Calculated properties

At the r2SCAN+rVV10 level, IrO<sub>3</sub>Tl (space group R-3) shows an Ir-site μ<sub>spin</sub> magnitude (incl. SOC) of 0.00 μ_B.
According to r2SCAN, N<sub>3</sub>PuW (space group R3c) has a Pu-site μ<sub>spin</sub> magnitude (incl. SOC) of 4.11 μ_B and a net spin magnetisation including spin-orbit coupling of 4.80 μB per formula unit.
According to r2SCAN+U, CrCuIrO<sub>6</sub> (space group Cc) has a Cu-site μ<sub>spin</sub> magnitude (incl. SOC) of 0.68 μ_B, a Cr-site μ<sub>spin</sub> magnitude (incl. SOC) of 1.66 μ_B and an Ir-site μ<sub>spin</sub> magnitude (incl. SOC) of 0.83 μ_B.
According to r2SCAN, Pd<sub>14</sub>PtV (space group P4/mmm) has a V-site μ<sub>spin</sub> magnitude (incl. SOC) of 1.67 μ_B, a Pd-site μ<sub>spin</sub> magnitude (incl. SOC) of 0.21 μ_B, a Pt-site μ<sub>spin</sub> magnitude (incl. SOC) of 0.21 μ_B and a net spin magnetisation including spin-orbit coupling of 1.09 μB per formula unit.
At the r2SCAN level, CeLi<sub>2</sub>SbSe<sub>4</sub> (space group I-4m2) shows a Ce-site μ<sub>spin</sub> magnitude (incl. SOC) of 0.97 μ_B.
According to r2SCAN+U, Bi<sub>2</sub>FeInO<sub>6</sub> (space group R3) has a Fe-site μ<sub>spin</sub> magnitude (incl. SOC) of 3.96 μ_B.
At the r2SCAN+U level, BaFePuO6 (space group P-31c) shows a Fe-site μ<sub>spin</sub> magnitude (incl. SOC) of 3.96 μ_B, a Pu-site μ<sub>spin</sub> magnitude (incl. SOC) of 1.10 μ_B and a net spin magnetisation including spin-orbit coupling of 5.95 μB per formula unit.
At the r2SCAN+rVV10 level, C<sub>12</sub>H<sub>12</sub>Cl<sub>4</sub>N<sub>2</sub>O<sub>2</sub>Pu (space group P-1) shows a Pu-site μ<sub>spin</sub> magnitude (incl. SOC) of 1.47 μ_B and a net spin magnetisation including spin-orbit coupling of 1.85 μB per formula unit.